First-principles data

| Crystal | Symmetry | Case | Theory | Remark | Mean electron effective mass [electron masses] |
|---|---|---|---|---|---|
| K4AlTaCl12 | R-3m | (10-10)-plane biaxial strain: +2.4%, cell clamped out of plane | PBEsol | doubtful | 1.78 |
| Hf2SnO6 | P-3m1 | - | optB88-vdW | - | 0.63 |
| BAlP2 | P3m1 | - | PBEsol | doubtful: the gap is so narrow that the bands may be inverted | 0.28 |
| PbTiO3 | Pm-3m | on the lattice of PbSnO3 | r2SCAN | doubtful | 0.79 |